{"formula": "B₃Na₃O₉Pm₂", "sg": "Amm2", "xc": "DFT (r2SCAN)", "hole effective mass along the a axis [m0]": 1.7, "hole effective mass along [001] [m0]": 4.5, "hole mass along the b-axis [m0]": 7.0}
{"formula": "BrCsO₆Sb₄", "sg": "P6/mmm", "xc": "r2SCAN+rVV10", "E_hull [meV per atom]": 55, "E_coh per atom [eV per atom]": 4.04, "density [g/cc]": 4.83, "energy of formation including the spin-orbit interaction [eV per atom]": -1.485}